| compound | system | method | remark | result |
|---|---|---|---|---|
| aqueous cleavage of the Si-H bond of Si(SiH3)3-H (a cluster model of silicon) by HO2⁻ (keeping its O-O bond) | microsolvated by 3 extra waters, 1 mol/L etchant, associative route | LC-ωPBE-D3(BJ)/SMD//B3LYP-D4 | this method missed its lab check | largest free energy barrier at 25 °C measured from the reactants or any preceding minimum 88.7 kJ mol⁻¹; log10 of the Eyring rate constant per bond (s⁻¹) at 25 °C and 1 M etchant -2.7 |
| aqueous Si(NH<sub>2</sub>)<sub>2</sub>(OH)-OSiH<sub>3</sub> + H<sub>3</sub>PO<sub>4</sub> reaction (Si–O cleavage, silicon oxynitride cluster model) | microsolvated by 3 extra waters, 1 mol/L etchant, associative route | PBE0-D3(BJ)/SMD//B3LYP-D4 | this method missed its lab check; probably overstates the barrier, as another protonated group would leave first; a lower path may exist | largest free energy barrier at 25 °C measured from the reactants or any preceding minimum 76.5 kJ mol⁻¹; log10 of the Eyring rate constant per bond (s⁻¹) at 25 °C and 1 M etchant -0.6 |
| oxidation of the Ge-H bond in the SiGe cluster model Ge(SiH<sub>3</sub>)F<sub>2</sub>-H by aqueous peracetic acid | alternative path (not the lowest found) via multi-step oxidation, 3 extra explicit waters, 1 M etchant | ωB97M-V/SMD//B3LYP-D4 | this method missed its lab check; rough, as a constrained structure stands in for a saddle; probably too high, as this functional overestimates saddles with a long O-O bond; ωB97M-V's barriers for Ge and SiGe are far above those from measured etch rates | largest free energy barrier at 25 °C measured from the reactants or any preceding minimum 136.2 kJ mol⁻¹ |
| aqueous cleavage of the Si-Cl bond of Si(OSiH3)2(OH)-Cl (a cluster model of SiO2 with leftover Cl) by water | in neat water with 3 additional explicit waters, associative route | ωB97M-V/SMD//B3LYP-D4 | this method missed its lab check | largest free energy barrier at 25 °C measured from the reactants or any preceding minimum 41.9 kJ mol⁻¹; log10(k<sub>Eyring</sub>/s⁻¹) per bond at 25 °C in pure water 5.5 |
| Ga-O bond scission by aqueous HF<sub>2</sub>⁻ in Ga(OH)<sub>2</sub>(H<sub>2</sub>O)-OSi(OH)<sub>3</sub> (a model cluster for Ga silicate) | 3 additional explicit H₂O, etchant at 1 mol L⁻¹, path starting with binding of the new group at the metal center | LC-ωPBE-D3(BJ)/SMD//B3LYP-D4 | this method missed its lab check; the metal has fewer neighbors than in many solids, so may react far more easily than its film; the metal may hold too few waters; ωB97M-V's barriers on metals are below measured ones; forms with a further bridge, which can be much lower, were left out | largest free energy barrier at 25 °C measured from the reactants or any preceding minimum 34.5 kJ mol⁻¹; log10 of the Eyring rate constant per bond (s⁻¹) at 25 °C and 1 M etchant 6.8 |
| attack of H<sub>2</sub>SO<sub>4</sub>(aq) that breaks the Si–N bond of Si(NH<sub>2</sub>)<sub>3</sub>-N(SiH<sub>3</sub>)<sub>2</sub> (a cluster representing silicon nitride) | explicit solvation by 3 extra waters, 1 molar etchant in preassociated form, associative channel, distinct from the lowest channel identified | LC-ωPBE-D3(BJ)/SMD//B3LYP-D4 | this method missed its lab check; ωB97M-V's Si-N barriers are far below those from measured etch rates | largest free energy barrier at 25 °C measured from the reactants or any preceding minimum 78.9 kJ mol⁻¹ |
| the aqueous cleavage of the Si-Cl bond of SiH(SiH3)2-Cl (a cluster model of silicon after a halogen's etch) by OH⁻ | 3 further explicit waters, etchant at 1 mol/L, direct path with no adduct | r²SCAN-D4/SMD//B3LYP-D4 | this method missed its lab check; rough, as its top isn't a saddle | largest free energy barrier at 25 °C measured from the reactants or any preceding minimum 36.1 kJ mol⁻¹; log10 of the Eyring rate constant per bond (s⁻¹) at 25 °C and 1 M etchant 6.5 |
| aqueous cleavage of the Si-O bond of Si(CH2Cl)(OH)2-OSiH3 (a cluster model of a low-k film or a silane's monolayer) by HF with H3O⁺ | 3 further explicit waters, etchant at 1 mol/L, its parts already together, a second alternative to the lowest path found, associative path | PBE0-D3(BJ)/SMD//B3LYP-D4 | this method missed its lab check; the vibrations don't confirm a saddle | largest free energy barrier at 25 °C measured from the reactants or any preceding minimum 81.9 kJ mol⁻¹ |
| HF-aided reaction of liquid water with SiH<sub>2</sub>(SiH<sub>3</sub>)-Cl (a cluster model of silicon after a halogen etch) that breaks the Si-Cl bond | 1 M etchant, 3 more waters treated explicitly, direct channel with no intermediate adduct, distinct from the lowest-lying path found | DLPNO-CCSD(T)/CBS//B3LYP-D4 plus ωB97M-V/SMD solvation | this method missed its lab check | largest free energy barrier at 25 °C measured from the reactants or any preceding minimum 57.2 kJ mol⁻¹ |
| rupture of the boron–oxygen bond of BF<sub>2</sub>–OSi(OH)<sub>3</sub>, a molecular model of borosilicate glass, through H<sub>3</sub>O⁺-mediated acid hydrolysis in water | 3 additional explicit water molecules, 1 M etchant, associative pathway, not the lowest path found | r²SCAN-D4/SMD//B3LYP-D4 | this method missed its lab check; probably too high, as the hydronium must stay beside the bond | largest free energy barrier at 25 °C measured from the reactants or any preceding minimum 45.3 kJ mol⁻¹ |
| Ge-Si bond oxidation by H<sub>2</sub>O<sub>2</sub> + H<sub>3</sub>O⁺ (aqueous, Ge(SiH<sub>3</sub>)(OH)<sub>2</sub>-SiH<sub>3</sub> cluster as a model for SiGe) | multi-step oxidation pathway, 3 extra explicit waters, 1 mol L⁻¹ pre-associated etchant | ωB97M-V/SMD//B3LYP-D4 | this method missed its lab check; ωB97M-V's barriers for Ge and SiGe are far above those from measured etch rates | largest free energy barrier at 25 °C measured from the reactants or any preceding minimum 82.9 kJ mol⁻¹; log10 k (Eyring, per bond, k in s⁻¹, 25 °C, 1 M preassociated etchant) -1.7 |
| NH<sub>3</sub>-assisted hydrolysis of the Si–Si bond in the silicon cluster model Si(SiH<sub>3</sub>)F<sub>2</sub>-SiH<sub>3</sub> in aqueous solution | 3 additional explicit water molecules, 1 M etchant, associative pathway, not the lowest path found | PBE0-D3(BJ)/SMD//B3LYP-D4 | this method missed its lab check | largest free energy barrier at 25 °C measured from the reactants or any preceding minimum 49.7 kJ mol⁻¹ |
| acetic acid-induced In–P scission in In(OH)<sub>2</sub>(H<sub>2</sub>O)-PH<sub>2</sub> (a cluster mimicking InP) in aqueous medium | 3 additional explicit H₂O, etchant at 1 mol L⁻¹, path starting with binding of the new group at the metal center | r²SCAN-D4/SMD//B3LYP-D4 | this method missed its lab check; the metal has fewer neighbors than in many solids, so may react far more easily than its film; the metal may hold too few waters; ωB97M-V's barriers on metals are below measured ones | largest free energy barrier at 25 °C measured from the reactants or any preceding minimum 85.5 kJ mol⁻¹; log10 of the Eyring rate constant per bond (s⁻¹) at 25 °C and 1 M etchant -2.2 |
| aqueous cleavage of the Hf-O bond of Hf(OH)3-OZr(OH)3 (a cluster model of doped or mixed HfO2) by HF2⁻ | 3 additional explicit H₂O, etchant at 1 mol L⁻¹, path starting with binding of the new group at the metal center | ωB97M-V/SMD//B3LYP-D4 | this method missed its lab check; the metal has fewer neighbors than in many solids, so may react far more easily than its film; the metal may hold too few waters; ωB97M-V's barriers on metals are below measured ones; forms with a further bridge, which can be much lower, were left out | largest free energy barrier at 25 °C measured from the reactants or any preceding minimum 58.2 kJ mol⁻¹; log10 of the Eyring rate constant per bond (s⁻¹) at 25 °C and 1 M etchant 2.6 |
| attack of H<sub>3</sub>PO<sub>4</sub>(aq) that breaks the Si–N bond of Si(NH<sub>2</sub>)<sub>3</sub>-NHSiF<sub>3</sub> (a cluster representing silicon nitride) | 3 additional explicit water molecules, 1 M etchant, associative pathway, not the lowest path found | PBE0-D3(BJ)/SMD//B3LYP-D4 | this method missed its lab check; ωB97M-V's Si-N barriers are far below those from measured etch rates | largest free energy barrier at 25 °C measured from the reactants or any preceding minimum 116.7 kJ mol⁻¹ |
| aqueous cleavage of the Si-O bond of Si(OH)3-OAl(OH)3⁻ (a cluster model of a silicate of Al) by HF | 3 additional explicit water molecules, 1 M etchant, associative pathway, not the lowest path found | ωB97M-V/C-PCM//B3LYP-D4 | this method missed its lab check; the metal has fewer neighbors than in many solids, so may react far more easily than its film; the metal may hold too few waters; forms with a further bridge, which can be much lower, were left out | largest free energy barrier at 25 °C measured from the reactants or any preceding minimum 70.9 kJ mol⁻¹ |
| wet-etch step in which aqueous NH<sub>2</sub>OH, reacting through its O, breaks the Si-O bond of Si(OH)<sub>3</sub>-OSiH<sub>3</sub> (cluster model for SiO<sub>2</sub>) | microsolvated by 3 extra waters, 1 mol/L etchant, associative route | ωB97M-V/C-PCM//B3LYP-D4 | this method missed its lab check | largest free energy barrier at 25 °C measured from the reactants or any preceding minimum 88.2 kJ mol⁻¹; log10 of the Eyring rate constant per bond (s⁻¹) at 25 °C and 1 M etchant -2.7 |
| aqueous-phase reaction of HF<sub>2</sub>⁻ with GeF<sub>3</sub>-GeH<sub>3</sub> (Ge cluster model) that breaks the Ge-Ge bond | microsolvated by 3 extra waters, 1 mol/L etchant, associative route | PBE0-D3(BJ)/SMD//B3LYP-D4 | this method missed its lab check; B3LYP-D4 and ωB97M-V disagree, so the saddle may be misplaced; ωB97M-V's barriers for Ge and SiGe are far above those from measured etch rates | largest free energy barrier at 25 °C measured from the reactants or any preceding minimum 134.0 kJ mol⁻¹; log10 of the Eyring rate constant per bond (s⁻¹) at 25 °C and 1 M etchant -10.7 |
| rupture of the Si–O bond of Si(OSiH<sub>3</sub>)(OH)<sub>2</sub>-OSiH<sub>3</sub> (a molecular model of SiO<sub>2</sub>) by H<sub>2</sub>PO<sub>4</sub>⁻-assisted water attack in aqueous medium | microsolvated by 3 extra waters, 1 mol/L etchant, associative route | PBE0-D3(BJ)/SMD//B3LYP-D4 | this method missed its lab check | largest free energy barrier at 25 °C measured from the reactants or any preceding minimum 60.1 kJ mol⁻¹; log10 of the Eyring rate constant per bond (s⁻¹) at 25 °C and 1 M etchant 2.3 |
| Ge–H bond-breaking reaction of Ge(SiH<sub>3</sub>)(OH)<sub>2</sub>–H, a cluster model for SiGe, with OH⁻(aq) | 3 additional explicit water molecules, 1 M etchant, associative pathway, not the lowest path found | r²SCAN-D4/SMD//B3LYP-D4 | this method missed its lab check; ωB97M-V's barriers for Ge and SiGe are far above those from measured etch rates | largest free energy barrier at 25 °C measured from the reactants or any preceding minimum 71.2 kJ mol⁻¹ |
| splitting of the Ge-Ge bond by aqueous F⁻ in the GeH<sub>2</sub>(OH)-GeH<sub>3</sub> cluster representing germanium | 3 additional explicit water molecules, 1 M etchant, associative pathway, not the lowest path found | LC-ωPBE-D3(BJ)/SMD//B3LYP-D4 | this method missed its lab check; rough, as a constrained structure stands in for a saddle; ωB97M-V's barriers for Ge and SiGe are far above those from measured etch rates | largest free energy barrier at 25 °C measured from the reactants or any preceding minimum 139.6 kJ mol⁻¹ |
| reaction of Si(NHSiH<sub>3</sub>)<sub>3</sub>-NH<sub>2</sub> (SiN cluster model) with liquid water to break the Si-N bond | in neat water with 3 additional explicit waters, associative route | PBE0-D3(BJ)/SMD//B3LYP-D4 | this method missed its lab check; ωB97M-V's Si-N barriers are far below those from measured etch rates | largest free energy barrier at 25 °C measured from the reactants or any preceding minimum 80.9 kJ mol⁻¹; log10(k<sub>Eyring</sub>/s⁻¹) per bond at 25 °C in pure water -1.4 |
| Si–H bond-breaking reaction of Si(SiH<sub>3</sub>)(SnH<sub>3</sub>)(OH)–H, a cluster model for SiGeSn, with OH⁻(aq) | 3 additional explicit water molecules, 1 M etchant, associative pathway, not the lowest path found | ωB97M-V/C-PCM//B3LYP-D4 | this method missed its lab check | largest free energy barrier at 25 °C measured from the reactants or any preceding minimum 49.7 kJ mol⁻¹ |
| the aqueous cleavage of the Si-Si bond of SiH3-SiH3 (a cluster model of silicon) by OH⁻ | 3 further explicit waters, etchant at 1 mol/L, associative path | r²SCAN-D4/SMD//B3LYP-D4 | this method missed its lab check | largest free energy barrier at 25 °C measured from the reactants or any preceding minimum 49.5 kJ mol⁻¹; log10 of the Eyring rate constant per bond (s⁻¹) at 25 °C and 1 M etchant 4.1 |
| aqueous-phase reaction of HF<sub>2</sub>⁻ with Ge(GeH<sub>3</sub>)(OH)<sub>2</sub>-GeH<sub>3</sub> (Ge cluster model) that breaks the Ge-Ge bond | 1 M etchant, 3 more waters treated explicitly, direct channel with no intermediate adduct, distinct from the lowest-lying path found | LC-ωPBE-D3(BJ)/SMD//B3LYP-D4 | this method missed its lab check; ωB97M-V's barriers for Ge and SiGe are far above those from measured etch rates | largest free energy barrier at 25 °C measured from the reactants or any preceding minimum 158.7 kJ mol⁻¹ |
| F⁻-mediated hydrolysis of the Si–O linkage in the SiO<sub>2</sub> model compound Si(OH)F<sub>2</sub>-OSiH<sub>3</sub> under aqueous conditions | microsolvated by 3 extra waters, 1 mol/L etchant, associative route | ωB97M-V/C-PCM//B3LYP-D4 | this method missed its lab check | ΔG‡(25 °C, largest rise from reactants or any earlier minimum, incl. off-path) 56.3 kJ mol⁻¹; log10 of the Eyring rate constant per bond (s⁻¹) at 25 °C and 1 M etchant 2.9 |
| Si-Si bond cleavage in SiH<sub>2</sub>(OH)-SiH(SiH<sub>3</sub>)<sub>2</sub> (a cluster model of silicon) by HF in aqueous solution | microsolvated by 3 extra waters, 1 mol/L etchant, associative route | ωB97M-V/C-PCM//B3LYP-D4 | this method missed its lab check | largest free energy barrier at 25 °C measured from the reactants or any preceding minimum 77.1 kJ mol⁻¹; log10 of the Eyring rate constant per bond (s⁻¹) at 25 °C and 1 M etchant -0.7 |
| Si-C cleavage by F⁻(aq) in Si(OH)<sub>3</sub>-CH(SiH<sub>3</sub>)<sub>2</sub> (cluster model for SiC or SiCO) | microsolvated by 3 extra waters, 1 mol/L etchant, associative route | r²SCAN-D4/SMD//B3LYP-D4 | this method missed its lab check | largest free energy barrier at 25 °C measured from the reactants or any preceding minimum 96.7 kJ mol⁻¹; log10 of the Eyring rate constant per bond (s⁻¹) at 25 °C and 1 M etchant -4.1 |
| breaking of the silicon-silicon bond in SiHF<sub>2</sub>-SiH<sub>3</sub> (a molecular model of silicon) by the OH⁻ ion in water | microsolvated by 3 extra waters, 1 mol/L etchant, associative route | DLPNO-CCSD(T)/CBS//B3LYP-D4 plus ωB97M-V/SMD solvation | this method missed its lab check | largest free energy barrier at 25 °C measured from the reactants or any preceding minimum 48.7 kJ mol⁻¹; log10 of the Eyring rate constant per bond (s⁻¹) at 25 °C and 1 M etchant 4.3 |
| aqueous-phase Si–O bond cleavage by H2O in a Si(OSiH<sub>3</sub>)(CH<sub>3</sub>)<sub>2</sub>-OSiH<sub>3</sub> cluster model of low-k organosilicate glass | in neat water with 3 additional explicit waters, associative route | ωB97M-V/C-PCM//B3LYP-D4 | this method missed its lab check | largest free energy barrier at 25 °C measured from the reactants or any preceding minimum 138.1 kJ mol⁻¹; log10(k<sub>Eyring</sub>/s⁻¹) per bond at 25 °C in pure water -11.4 |
| oxidation of the Si-H bond in the SiGe cluster model SiH<sub>2</sub>(GeH<sub>3</sub>)-H by aqueous peracetic acid | concerted oxidation pathway, an alternative to the lowest one located, 3 additional explicit waters, etchant concentration 1 mol/L | r²SCAN-D4/SMD//B3LYP-D4 | this method missed its lab check | largest free energy barrier at 25 °C measured from the reactants or any preceding minimum 82.8 kJ mol⁻¹ |
| breaking of the silicon-silicon bond in SiH<sub>2</sub>F-SiH<sub>3</sub> (a molecular model of silicon) by the HF<sub>2</sub>⁻ ion in water | microsolvated by 3 extra waters, 1 mol/L etchant, associative route | ωB97M-V/SMD//B3LYP-D4 | this method missed its lab check | largest free energy barrier at 25 °C measured from the reactants or any preceding minimum 65.8 kJ mol⁻¹; log10 of the Eyring rate constant per bond (s⁻¹) at 25 °C and 1 M etchant 1.3; log_10 of the per-bond second-order Eyring rate constant (M⁻¹ s⁻¹) at 25 °C in the dilute limit 1.3 |